Calculated properties

Compound & Symmetry & System & Theory & Remark & Result & measured \\
\hline
monoclinic SrPt$_{4}$P$_{6}$ & C2/c & Si substitutional on P (Si$_{\mathrm{P}}$) (site 3 of 3), sublattice concentration 1/24 & vdW-DF3-opt1 & doubtful: it includes the strain energy of another functional's geometry & substitutional energy 0.82 eV & - \\
TmVO4 & I41/a & (001) surface, 5.5 Å film & BLYP+U & - & total magnetic moment per atom 0.33 Bohr magnetons per atom & - \\
MoCoGe & - & (001)-cut slab, thickness t ≈ 14 Å (ordered-cell indices), Ta substitution at the outermost Mo sites & PBEsol & - & ⟨d$_{NN}$⟩ 2.396 angstrom; vertical distance between the top and bottom atoms 12.79 angstrom; substituent–host nearest-neighbor distance in the film 2.522 angstrom & - \\
monoclinic InBiS$_{2}$(010) surface & C2/m & film thickness 7.4 Å & LDA & doubtful: the gap is so narrow that the bands may be crossed or inverted & theoretical bandgap energy 0.05 eV & - \\
tetragonal cadmium silicon diphosphide & I$\bar{4}$2d & Pb substitutional on Si (Pb$_{\mathrm{Si}}$), sublattice concentration 1/8 & HSE12 & - & theoretical widest gap in the density of states around E$_{F}$ 2.268 eV; theoretical E$_{LUMO}$ − E$_{HOMO}$ 2.268 eV & undoped CdSiP2 (chalcopyrite, I-42d): band gap 2.2 eV (298 K) \\
tetragonal SnHg$_{3}$S$_{4}$ & I$\bar{4}$2m & In substitutional on Sn (In$_{\mathrm{Sn}}$), sublattice concentration 1/4 & vdW-DF2 & doubtful: it includes the strain energy of another functional's geometry & substitutional energy -0.40 eV & - \\
rhombohedral Cs$_{4}$KLiFe$_{2}$F$_{12}$ & R$\bar{3}$m & Mn substitutional on Fe (Mn$_{\mathrm{Fe}}$), sublattice concentration 1/4 & PBEsol & - & net spin magnetisation per cell 19 μB; largest local magnetic moment (spin contribution) 4.005 μB & - \\
K2RuBr6 & C2/m & - & HSE06 & doubtful & theoretical widest gap in the density of states around E$_{F}$ 1.441 eV & - \\
HfMo2N3 & P6322 & (10-10) surface, 13.0 Å film & PBEsol & - & density of electronic states g(E) within roughly 0.2 eV on either side of the Fermi level 0.375 states/eV per atom & - \\
Ir$_{8}$Rh & - & (100)-cut slab, ~8 Å thick ({110} of the parent cubic lattice), outermost Ir replaced by Ni & MS1 & doubtful & work function 4.49 eV & - \\
hexagonal Sr$_{3}$NBi & P6$_{3}$/mmc & P substitutional on N (P$_{\mathrm{N}}$), sublattice concentration 1/6 & PBEsol & - & substitutional energy 0.80 eV & - \\
hexagonal Ca$_{3}$AsP$_{2}$ & P$\bar{6}$2m & neutral vacant P site (Va$_{\mathrm{P}}$), supercell of 36 atoms & PBEsol & - & net spin magnetisation per cell 1 μB; largest local magnetic moment (spin contribution) 0.042 μB & - \\
trigonal VHfTaC$_{3}$ & P3m1 & neutral Ta on the vanadium site (Ta$_{\mathrm{V}}$), 24-atom cell, μ$_{i}$ = μ$_{i}$(pure element) & r²SCAN & - & defect formation energy -0.43 eV & - \\
hexagonal titanium diboride & - & - & HSE12s & - & density of electronic states g(E) within roughly 0.4 eV on either side of the Fermi level 0.109 states/eV per atom & - \\
monoclinic IrPd$_{3}$Ge$_{2}$Si$_{2}$ & Pm & - & r2SCAN+SOC & - & density of electronic states g(E) within roughly 0.4 eV on either side of the Fermi level 0.246 states/eV per atom & - \\
GdP & - & (001) film, about 8 Å thick, with Y for the outermost Gd & HSE06 & - & theoretical bandgap energy 0.00 eV & - \\